Calculated properties

Crystal; System; Method; Remark; Result
CH3OH(ads) → CH2OH(ads) + H(ads) on Mo(110) at a CO precoverage of 12.5 nm⁻²; slab cell with a surface area of 1.12 nm²; RPBE//rev-vdW-DF2; the reactant is unbound in this method, so this means little; activation energy from the adsorbed reactant 1.56 eV
initially bare InP(110), after adsorbing 0.7 O per nm²; removal of one surface atom as PO(g), 1.47 nm² cell; rev-vdW-DF2//r2SCAN+rVV10; "not checked against measurements; an upper bound; this coverage is unstable against its neighbours, or a lower structure was missed"; lowest-energy removal cost among the sites examined, any ligands taken off the surface 2.94 eV
F-decorated V_O near the interface of SiO2 on Si0.75Ge0.25(001) strained to match Si; 0.4 angstroms inside the SiO2 (amorphous) from interface 1; HSE; "one site in one model; its depth differs with its charge; this method missed its lab check"; +1/0 CTL relative to the Si0.75Ge0.25 VBM 0.61 eV
CH3CH2I(ads) → CH2CH2I(ads) + H(ads) on Me-amd-precovered (3.1 nm⁻²) Ru(0001); 1.59 nm² cell, Me-amd: N,N'-dimethylacetamidinate; optB88-vdW//rev-vdW-DF2; "the same calculation in rev-vdW-DF2 missed its lab check on clean surfaces' barriers; only an estimate, as no saddle converged; a reactant or product has no intact minimum; further bonds break past the saddle"; activation energy from the adsorbed reactant 0.89 eV
Mn_6 cluster on the clean GaAs(110) surface; before reaction with the surface; HSE06+D3(BJ)//r2SCAN+rVV10; "the same calculation in r2SCAN+rVV10 missed its lab check; a larger cell may hold a lower, longer shape; rests on an intact structure that is metastable against reacting with the surface; its magnetic state differs between methods; the flat form isn't level"; energy of the heaped or upright form relative to the flat-lying form 0.09 eV
clean (001) surface of monoclinic ZrO2; ordered monolayer of the carboxylic acid C19H38O2 (R-COOH → RCOO* + H*, R = octadecyl, H* on a surface anion), Γ = 3.73 molecules nm⁻², 1/cell; rev-vdW-DF2; "this kind of calculation missed its lab check; such changes were mostly too negative; the surface may rebuild to a lower form; includes a rearrangement of the surface"; work function change upon coating (vacuum level shift, no band bending) -1.53 eV
CH3I* → CH3* + I*, Al/Cu-terminated θ-CuAl2(101); -; rev-vdW-DF2; this method missed its lab check; "activation energy from the adsorbed reactant 0.61 eV; TS energy vs. gas-phase reactant 0.17 eV"
a-InGaO (In:Ga = 1:5); "In atom (with a share of the trapped electrons; neighbours O at 2.12, 2.14, 2.17 and 2.29 Å; nearest metal Ga at 2.66 Å; 1.8 Å from the defect) at an O vacancy (charge 0; the missing O was bonded to 1 In and 2 Ga; nearest metals Ga at 1.5 Å, In at 1.8 Å, Ga at 2.3 Å, Ga at 3.2 Å and Ga at 3.4 Å)"; LAK ΔSCF on r2SCAN geometries; "not checked against measurements; a learned potential made the glass"; In 3d core-level shift (CLS) from the mean In binding energy in the pristine film -0.21 eV